Computed values

## LiVF$_{3}$ [R-3]
r²SCAN+rVV10 results
computed min. direct gap: 3.11 eV

## EuNi$_{2}$Si$_{2}$ [I4/mmm]
DFT (PBE) results
crystal density: 6.86 g/cm³
cohesive energy E$_{c}$: 4.82 eV/atom
D(E$_{F}$): 1.04 per eV per atom

## AgCu$_{3}$S$_{5}$ [P-6m2]
r²SCAN+rVV10 results
crystal density: 4.71 g/cm³
E$_{compound}$ − E$_{competing}$ phases: 74 meV/atom
cohesive energy E$_{c}$: 3.59 eV/atom
D(E$_{F}$): 0.45 per eV per atom

## Pb(BF$_{4}$)$_{2}$ [P-3m1]
r²SCAN+rVV10 results
ΔE$_{f}$: -2.99 eV/atom

## Co2As2O7 [Cm]
r²SCAN+U results
crystal density: 4.82 g/cm³
E$_{compound}$ − E$_{competing}$ phases: 17 meV/atom

## K$_{2}$ZrSnS$_{4}$ [P2/c]
r²SCAN+rVV10 results
computed energy band gap: 1.32 eV

## spinel Lu$_{2}$MgSe$_{4}$
GW (G₀W₀@r²SCAN) results
computed energy band gap: 3.06 eV

## double perovskite La$_{2}$ZnPtO$_{6}$, gap: HSE06, wavelength: 589, thickness: 500
r²SCAN with independent particles and HSE06's gap, where absorption reaches 1 per μm results
photon energy at which the absorption coefficient reaches 1 μm⁻¹: 3.81 eV

## NaYTe$_{2}$ [R-3m]
DFT (PBE) results
rigidity modulus: 17.9 GPa
Young modulus: 45 GPa

## MoPt [P4/mmm]
r2SCAN meta-GGA results
bulk modulus B$_{0}$: 295 GPa

## NaRu2As2 [I4/mmm], no spin
r2SCAN meta-GGA results
V/N: 17.9 Å³ per atom

## KCl$_{3}$ [C2/m]
r2SCAN meta-GGA results
computed energy band gap: 2.62 eV

## matlockite-type BaClF
HSE06 hybrid DFT results
computed energy band gap: 6.84 eV

## ScMnCo$_{2}$ [Fm-3m], double counting: fixed, kelvin: 600
PBEsol+DMFT at 600 K with a fixed double counting results
minimum of the magnetic-ion character at the VBM and at the CBM (DMFT, 0 if gapless or if the gap is set by a wide band): 0.0 %

## RbPb2Lu4Te3 [R-3m]
r2SCAN meta-GGA results
bulk modulus B$_{0}$: 44 GPa

## CaIr$_{3}$Si$_{2}$ [Imma]
r2SCAN meta-GGA results
crystal density: 11.59 g/cm³
cohesive energy E$_{c}$: 6.35 eV/atom
D(E$_{F}$): 0.30 per eV per atom